Calculated properties

r2SCAN molecular dynamics predicts that one impact of a neutral 5 eV Cl atom on bare Ru(0001) (incident along the normal, aimed at a point 0.1 Å from the highest Ru atom, on a line that passes 0.10 Å from Ru at the top and 1.48 Å from Ru 2.0 Å below the top, slab at 0 K, depths below the host's highest atom, negative above it) (remark: one trajectory, not a mean) has a kinetic energy of the impinging particle at a simulation time of 1.3 fs of 6.75 eV, a kinetic energy of the impinging particle at a simulation time of 11.4 fs of 7.82 eV, a kinetic energy of the impinging particle at a simulation time of 20.8 fs of 8.16 eV, a kinetic energy of the impinging particle at a simulation time of 32.2 fs of 0.20 eV, a kinetic energy of the impinging particle at a simulation time of 38.4 fs of 1.56 eV and a kinetic energy of the impinging particle at a simulation time of 55.9 fs of 2.31 eV.
r2SCAN molecular dynamics gives one impact of a neutral 25 eV Cl atom on (2×1)-reconstructed silicon (100) surface with one bromine atom bonded to each dimer atom (along the normal, straight-in line passing 0.93 Å from Br (z = +2.1 Å) and 0.70 Å from Si (z = 0), z from the top, slab at 0 K, depth convention positive below the host's highest atom) (remark: one trajectory, not a mean) a kinetic energy of the impinging particle at a simulation time of 30.4 fs of 12.23 eV, a kinetic energy of the impinging particle at a simulation time of 37.9 fs of 13.74 eV, a kinetic energy of the impinging particle at a simulation time of 76.6 fs of 1.49 eV, a kinetic energy of the impinging particle at a simulation time of 209.7 fs of 0.48 eV, a kinetic energy of the impinging particle at a simulation time of 321 fs of 1.05 eV and a kinetic energy of the impinging particle at a simulation time of 429 fs of 0.33 eV.
r2SCAN molecular dynamics predicts that one impact of a neutral 5 eV Cl atom on one-layer-thick 2D WS2 (incidence angle 0°, b = 0.49 Å from the topmost S and b = 1.42 Å from W 1.6 Å below the top, T_slab = 0 K, depth below the uppermost host atom, negative above) (remark: one trajectory, not a mean) has a kinetic energy of the impinging particle at a simulation time of 95.9 fs of 1.84 eV, a kinetic energy of the impinging particle at a simulation time of 115 fs of 1.96 eV and a kinetic energy of the impinging particle at a simulation time of 135.1 fs of 1.68 eV.
r2SCAN molecular dynamics gives one impact of a neutral 25 eV Ar atom on fluorinated monoclinic HfO2(-111), with 18.3 F per nm², after adding 6.1 HF per nm² (incident along the normal, on a line that passes 1.12 Å from H 2.2 Å below the top and 0.58 Å from O 2.9 Å below the top, slab at 0 K, at the moment of the greatest force on the projectile) (remark: the total energy wasn't well conserved; one trajectory, not a mean) a kinetic energy (KE) of the impinging particle of 11.90 eV.
r2SCAN molecular dynamics gives one impact of a neutral 25 eV Ar atom on chlorine-terminated Si0.5Ge0.5 (100) in the 2×1 reconstruction with singly capped dimer atoms (polar angle 0°, aim 0.1 Å from highest Si, trajectory clearing Cl at 1.9 Å above the top by 0.64 Å and Si at the top by 0.10 Å, T_slab = 0 K, depth origin at the host's highest atom, positive downward) (remark: one trajectory, not a mean) a kinetic energy of the impinging particle at a simulation time of 43.1 fs of 4.38 eV, a kinetic energy of the impinging particle at a simulation time of 60.6 fs of 1.30 eV, a kinetic energy of the impinging particle at a simulation time of 129.9 fs of 0.57 eV, a kinetic energy of the impinging particle at a simulation time of 255.3 fs of 0.22 eV, a kinetic energy of the impinging particle at a simulation time of 381.3 fs of 0.23 eV and a kinetic energy of the impinging particle at a simulation time of 465.3 fs of 0.34 eV.
r2SCAN molecular dynamics gives one impact of a neutral 50 eV Ar atom on β-phase Si3N4(0001) functionalized with 6.0 NH2 nm⁻² and 6.0 NH nm⁻² (incident along the normal, on a line that passes 1.55 Å from H 0.1 Å above the top and 0.40 Å from H 0.8 Å below the top, slab at 0 K, depths below the host's highest atom, negative above it) (remark: one trajectory, not a mean) a kinetic energy of the impinging particle at a simulation time of 23.1 fs of 20.80 eV, a kinetic energy of the impinging particle at a simulation time of 30.2 fs of 11.09 eV, a kinetic energy of the impinging particle at a simulation time of 65.7 fs of 0.89 eV, a kinetic energy of the impinging particle at a simulation time of 105.5 fs of 3.50 eV, a kinetic energy of the impinging particle at a simulation time of 146.9 fs of 4.88 eV and a kinetic energy of the impinging particle at a simulation time of 171.7 fs of 5.13 eV.
r2SCAN molecular dynamics predicts that one impact of a neutral 50 eV Ar atom on (101) face of α-cristobalite SiO2 carrying 2.4 OTMS and 2.4 OH per nm² (incident along the normal, on a line that passes 1.79 Å from H 0.4 Å above the top and 1.19 Å from H 0.1 Å below the top, slab at 0 K, depths below the host's highest atom, negative above it) (remark: one trajectory, not a mean) has a kinetic energy of the impinging particle at a simulation time of 423 fs of 0.07 eV.
r2SCAN molecular dynamics gives one impact of a neutral 25 eV Ar atom on clean Cu(111) dosed with 9.1 Cl atoms per nm² (normal incidence, aimed 0.1 Å from the highest Cu atom, on a line passing 1.83 Å from Cl 1.6 Å above the top and 1.97 Å from Cl 1.6 Å above the top, slab at 0 K, depth measured below the host's highest atom, negative above it) (remark: one trajectory, not a mean) a kinetic energy of the impinging particle at a simulation time of 81.1 fs of 0.80 eV, a kinetic energy of the impinging particle at a simulation time of 114.7 fs of 0.87 eV, a kinetic energy of the impinging particle at a simulation time of 145.1 fs of 0.89 eV, a kinetic energy of the impinging particle at a simulation time of 176.4 fs of 0.90 eV and a kinetic energy of the impinging particle at a simulation time of 207.6 fs of 0.89 eV.
r2SCAN molecular dynamics gives one impact of a neutral 50 eV Ar atom on bare (100) face of Al (impact along the surface normal, target point offset 0.1 Å from the highest Al, initial lateral distances 0.10 Å to top Al and 1.90 Å to subsurface Al (2.1 Å deep), substrate temperature 0 K, depths referenced to the highest host atom, positive inward) (remark: one trajectory, not a mean) a kinetic energy of the impinging particle at a simulation time of 31.5 fs of 1.58 eV, a kinetic energy of the impinging particle at a simulation time of 61 fs of 0.46 eV, a kinetic energy of the impinging particle at a simulation time of 146.3 fs of 0.68 eV, a kinetic energy of the impinging particle at a simulation time of 196.9 fs of 2.00 eV, a kinetic energy of the impinging particle at a simulation time of 215.8 fs of 2.33 eV and a kinetic energy of the impinging particle at a simulation time of 253.5 fs of 2.50 eV.
r2SCAN molecular dynamics gives one impact of a neutral 50 eV Ar atom on Mo(110) + 0.5 ML O (3-fold hollow, 2×1) (incident along the normal, on a line that passes 0.97 Å from Mo 0.1 Å below the top and 1.70 Å from Mo at the top, slab at 0 K, depths below the host's highest atom, negative above it) (remark: one trajectory, not a mean) a kinetic energy of the impinging particle at a simulation time of 23 fs of 18.46 eV, a kinetic energy of the impinging particle at a simulation time of 32.4 fs of 8.79 eV, a kinetic energy of the impinging particle at a simulation time of 60 fs of 4.96 eV, a kinetic energy of the impinging particle at a simulation time of 73.2 fs of 5.13 eV, a kinetic energy of the impinging particle at a simulation time of 86.1 fs of 5.29 eV and a kinetic energy of the impinging particle at a simulation time of 111.7 fs of 5.39 eV.